Y4Ag4TeSe7 (P3m1) by DFT-HSE06 (remark: doubtful: the cell and its end members may not have kept one structure) => enthalpy of mixing ΔH_mix from the P-3m1 end members YAgSe2 and YAgTe2 5.602 meV/atom